At the DFT (r2SCAN) level, B diffusion along the (20-21)[1-210] symmetric tilt grain boundary in hcp Ru (remark: this method missed its lab check) shows a segregation energy from the energetically most favorable site in bulk ruthenium (negative if exothermic) of -1.56 eV.